Computed values

DFT-r2SCAN run on monoclinic GdTa4O12 [Pm, monoclinic] finished: cell volume per atom = 13.6 Å3/atom
r2SCAN+rVV10 run on La2PdGa3 [Fmmm] finished: cell volume per atom = 23.1 Å3/atom